amorphous indium zinc oxide (In:Zn = 5:1 in atomic ratio) with interstitial oxygen (where the defect of charge 0 is a peroxide species, first O coordinated to Zn at 1.95 Å and In at 2.36 Å, second to Zn at 2.12 Å and In at 2.15 Å, E_F at the bottom of the conduction band, with respect to 1/2 O2) was studied in HSE06 (relaxed in HSE06) (remark: a learned potential made the glass; not checked against measurements, and a related check on crystals missed; one site in one model; includes a lasting rearrangement of the glass), where its formation energy in charge state -1 equals 0.54 eV and its formation energy in charge state -2 equals -0.45 eV. an interface-adjacent O vacancy for o-HfO2(100) on a-SiO2 (3.0 Å into the amorphous SiO2 from interface 1, at a site bonded to 2 Si, Fermi level at the VBM of orthorhombic HfO2, against O2 molecules) was studied in r2SCAN (remark: one site in one model; not checked against measurements), where its defect formation energy in charge state +2 equals 2.70 eV, its defect formation energy in charge state +1 equals 4.50 eV and its defect formation energy in charge state 0 equals 5.60 eV. Within r2SCAN+rVV10//rev-vdW-DF2, SiH3SiH2SiH2 adsorbed on a silicon-terminated CoSi2(111) slab precovered with 5.4 cobalt atoms per nm² (slab area 1.12 × 10⁻¹⁴ cm² per cell) (remark: the same calculation in rev-vdW-DF2 missed its lab check on clean surfaces; may include the slab's own magnetism; an adsorbate has partly split) is found to have an E_form using SiH4 gas and H2 gas as references of -3.97 eV. SiHCl2 adsorbed on Ru/Si-terminated CsCl-type RuSi(110) precovered with 6.2 CO per nm² (slab area 0.97 × 10⁻¹⁴ cm² per cell) was studied in RPBE//rev-vdW-DF2 (remark: the same calculation in rev-vdW-DF2 missed its lab check on clean surfaces), where its ΔE_f (vs. HCl(g), SiH4(g), H2(g)) equals -1.38 eV and its ΔΔE_ads vs. clean surface (positive = weaker binding) equals 0.78 eV. surface-bound Al(CH2CHCH2)(CH3) on aluminum-terminated NiAl(100) was studied in RPBE//rev-vdW-DF2 (remark: the same calculation in rev-vdW-DF2 missed its lab check; some starts fell apart, so it may be short-lived), where its formation energy referenced to solid Al and gas-phase CH4 and H2 equals 3.08 eV. nitrogen vacancy (V_N) in the vicinity of the Si2N2O/Si(001) interface (depth 1.4 Å from interface 1 into amorphous Si2N2O, site bonded to 3 Si, E_F at VBM(Si), relative to gas-phase N2 molecules) was studied in r2SCAN (remark: one site in one model; includes a wider rearrangement of the stack; not checked against measurements), where its defect formation energy in charge state -1 equals 4.22 eV. Within r2SCAN+rVV10//rev-vdW-DF2, C2* on Al/Cu-terminated η2-CuAl(001), Miller indices in the b < c < a setting (remark: the same calculation in rev-vdW-DF2 missed its lab check) is found to have an E_form using CH4 gas and H2 gas as references of 4.35 eV. interstitial O near the interface of SiO2 on Si0.5Ge0.5(001) strained to Si (3.7 Å into the amorphous SiO2 from interface 2, bonded to 1 O + 1 Si at charge 0, bonded to 2 Si at charge -2, Fermi level at the VBM of Si0.5Ge0.5, against O2 molecules) was studied in HSE06 (remark: one site in one model; its depth differs with its charge; not checked against measurements), where its defect formation energy in charge state -1 equals 1.11 eV. Within HISS, an H interstitial near where SiO2 meets the (1-100) face of GaN (3.3 Å into the amorphous SiO2 from interface 1, bonded to 1 O at charge +1, bonded to 1 Si at charge -1, Fermi level at the VBM of GaN, against H2 molecules) (remark: one site in one model; its depth differs with its charge; not checked against measurements) is found to have a defect formation energy in charge state +1 of -2.87 eV. Within rev-vdW-DF2, CF3C(O)2CC(CF3)O on the (100) surface of rhodium (remark: this method missed its lab check) is found to have a formation energy (gas-phase reference states: H2O, CH4, HF, H2) of 9.24 eV. an O vacancy near the interface of HfO2/SiO2 on Si(001) (model 2) (4.6 Å into the amorphous HfO2 from interface 3, the second interface of SiO2 with HfO2, at a site bonded to 3 Hf, Fermi level at the VBM of Si, against O2 molecules) was studied in HSE06 (remark: one site in one model; a lower structure may be missing; not checked against measurements), where its defect formation energy in charge state +2 equals 3.88 eV. SiH3SiHSiH3 on Si-terminated MnP-type RhSi(011) (cell axes b < a < c) pre-covered with 12.6 Si/nm² (slab area 1.58 × 10⁻¹⁴ cm² per cell) was studied in r2SCAN+rVV10//rev-vdW-DF2 (remark: the same calculation in rev-vdW-DF2 missed its lab check on clean surfaces; the search may have missed a lower arrangement of the layer), where its E_form using SiH4 gas and H2 gas as references equals -0.94 eV. H_i near the a-SiO2/1L-MoS2 interface (5.1 Å into the amorphous SiO2 from interface 2, bonded to 1 O at charge +1, bonded to 1 Si at charge -1, Fermi level at the VBM of monolayer MoS2, against H2 molecules) was studied in HISS (remark: one site in one model; not checked against measurements), where its defect formation energy in charge state 0 equals 2.33 eV. Within r2SCAN+rVV10//rev-vdW-DF2, atomic H adsorbed on Si-terminated NbSi2(10-12) precovered with 9.8 H per nm² (1.53 nm² cell) (remark: the same calculation in rev-vdW-DF2 missed its lab check on clean surfaces) is found to have an E_form (ref. H2(g)) of -0.32 eV and a ΔΔE_ads vs. clean surface (positive = weaker binding) of 0.22 eV. interstitial oxygen near the interface between SiO2 and Si(111) (6.2 Å into a-SiO2 from interface 1, 2 Si neighbours at q = 0, 2 Si neighbours at q = -2, E_F = E_VBM(Si), vs. O2 molecules) was studied in HSE06 (remark: one site in one model; includes a wider rearrangement of the stack; not converged with the cell's size; its depth differs with its charge; not checked against measurements), where its defect formation energy in charge state -2 equals 2.29 eV. C on Si's site near the interface of SiO2 on 4H-SiC(11-20) (2.1 Å into the amorphous SiO2 from interface 2, at a site bonded to 4 O, Fermi level at the VBM of 4H-SiC, against graphite and Si) was studied in HSE06 (remark: one site in one model; not checked against measurements), where its defect formation energy in charge state +1 equals 6.12 eV and its defect formation energy in charge state 0 equals 7.19 eV. Within optB88-vdW//rev-vdW-DF2, atomic H adsorbed on Ru(10-15) precovered with 7.4 CH3 per nm² (1.35 nm² cell) (remark: the same calculation in rev-vdW-DF2 missed its lab check on clean surfaces) is found to have an E_form (ref. H2(g)) of -0.36 eV and a ΔΔE_ads vs. clean surface (positive = weaker binding) of 0.25 eV. Al(CH3CH(CH2)CH3)(acac) adsorbed on Al-terminated Ni2Al3(10-11) (acac: acetylacetonate) was studied in r2SCAN+rVV10//rev-vdW-DF2 (remark: the same calculation in rev-vdW-DF2 missed its lab check), where its formation energy referenced to solid Al and gas-phase CH4, H2O and H2 equals 4.38 eV. an interstitial C defect in the near-interface region of an Al2O3/4H-SiC(0001) stack (4.4 Å into the 4H-SiC from interface 1, the Si face, (0001), of 4H-SiC against Al2O3, bonded to 1 C + 2 Si at charge +2, bonded to 1 C + 3 Si at charge -2, Fermi level at the VBM of 4H-SiC, against graphite) was studied in r2SCAN (remark: one site in one model; not checked against measurements), where its defect formation energy in charge state +2 equals 4.56 eV, its defect formation energy in charge state +1 equals 5.16 eV, its defect formation energy in charge state 0 equals 6.37 eV, its defect formation energy in charge state -1 equals 8.35 eV and its defect formation energy in charge state -2 equals 10.74 eV. CH2CN adsorbed on the Al/Ru-terminated RuAl(110) surface was studied in r2SCAN+rVV10//rev-vdW-DF2 (remark: the same calculation in rev-vdW-DF2 missed its lab check; the slab's lower magnetic state isn't used), where its ΔE_f (vs. CH4(g), NH3(g), H2(g)) equals 2.52 eV. an N vacancy close to the Si3N4/Al0.25Ga0.75N interface for the two polar orientations of Al0.25Ga0.75N (1.5 Å into the amorphous Si3N4 from interface 1, the metal face, (0001), of Al0.25Ga0.75N against Si3N4, at a site bonded to 1 Ga + 2 Si, Fermi level at the VBM of Al0.25Ga0.75N, against N2 molecules) was studied in HISS (remark: one site in one model; the defect moves or rebonds away from this site; not converged with the cell's size; not checked against measurements), where its defect formation energy in charge state +1 equals -0.52 eV, its defect formation energy in charge state 0 equals 2.76 eV and its defect formation energy in charge state -1 equals 5.48 eV. SiF adsorbed on Si-terminated ZrSi2(021) (axes c < a < b) was studied in rev-vdW-DF2 (remark: this method missed its lab check), where its ΔE_f (vs. HF(g), SiH4(g), H2(g)) equals -1.96 eV. Within RPBE//rev-vdW-DF2, an adsorbed H atom on the Si-terminated NiSi2(111) surface precovered with 5.2 CH3/nm² (slab area 1.15 × 10⁻¹⁴ cm² per cell) (remark: the same calculation in rev-vdW-DF2 missed its lab check on clean surfaces) is found to have an E_form (ref. H2(g)) of -0.16 eV and a ΔΔE_ads vs. clean surface (positive = weaker binding) of 0.06 eV. Within optB88-vdW//rev-vdW-DF2, HCOO coadsorbed with acac on Ir(111) (acac preadsorbed at 1.9 nm⁻²) (1.61 nm² cell, acac: acetylacetonate) (remark: the same calculation in rev-vdW-DF2 missed its lab check on clean surfaces) is found to have a ΔE_f (vs. H2O(g), CH4(g), H2(g)) of 0.87 eV.